Q: What does PBEsol give for ruthenium on the iron site (Ru_{Fe}) in Hf2Fe3Pt [P63/mmc] (1-in-18 replacement) (remark: doubtful)?
A: The DOS within ~0.4 eV of EF is 0.954 states/eV per atom, the spin polarization ratio near the Fermi energy is -1.34 %, the net spin magnetic moment per cell is 1.159 μ_B and the largest local magnetic moment (spin contribution) is 1.667 μ_B.

Task: estimate the r²SCAN+rVV10 result for neutral antisite molybdenum on the chromium sublattice (Mo_{Cr}) (14-fold site) in Ta3Mo2Cr3N4 [P4mm] (calculated in a cell of 48 atoms).
Answer: DOS within ~0.4 eV of EF 0.299 states/eV per atom, spin polarization ratio near the Fermi energy 5.61 %, net spin magnetic moment per cell 7.851 μ_B and largest local magnetic moment (spin contribution) 2.303 μ_B

Task: estimate the r²SCAN+SOC result for a neutral palladium vacancy (V_{Pd}) (site 3 of 5) in MgPd14In [P4/mmm] (calculated in a cell of 32 atoms).
Answer: DOS within ~0.4 eV of EF 1.118 states/eV per atom

Task: estimate the r²SCAN+rVV10 result for YTaN2 [R-3m].
Answer: DOS within ~0.4 eV of EF 0.319 states/eV per atom

Task: estimate the HSE06 result for tungsten on the niobium site (W_{Nb}) (site 1 of 5) in Nb14MoRh [P4/mmm] (1-in-28 replacement).
Answer: DOS within ~0.4 eV of EF 0.841 states/eV per atom

Q: What does PBEsol give for Fe8CoPt5Ni2 [P1] (close pair)?
A: The DOS within ~0.4 eV of EF is 0.892 states/eV per atom, the spin polarization ratio near the Fermi energy is -24.85 %, the net spin magnetic moment per cell is 52.29 μ_B, the largest local magnetic moment (spin contribution) is 2.826 μ_B and the pair binding energy (negative = bound) is -0.069 eV.

Q: What does r²SCAN+SOC give for germanium on the aluminum site (Ge_{Al}) (next to 6 Al, 2 Cu, 2 Ti and 2 W) in Ti2WCuAl8 [Amm2] (1-in-24 replacement)?
A: The DOS within ~0.4 eV of EF is 0.414 states/eV per atom.

Q: What does HSE12s give for indium on the magnesium site (In_{Mg}) in MgYAu2 [Fm-3m] (1-in-8 replacement)?
A: The DOS within ~0.4 eV of EF is 0.452 states/eV per atom.

Q: What does HSE06 give for Pb2HgSnSe4 [P2/m]?
A: The DOS within ~0.4 eV of EF is 0.098 states/eV per atom.

Task: estimate the r²SCAN-L result for MgAu6In [P-6m2] (remark: doubtful).
Answer: DOS within ~0.4 eV of EF 0.335 states/eV per atom

Task: estimate the TM result for BaAu12 [C2/m].
Answer: DOS within ~0.4 eV of EF 0.255 states/eV per atom

Q: What does r2SCAN give for Se substituting for S in Np4SO3 [Pm-3m] (1 in 4) (remark: doubtful)?
A: The DOS within ~0.4 eV of EF is 1.238 states/eV per atom and the spin polarization ratio near the Fermi energy is 55.86 %.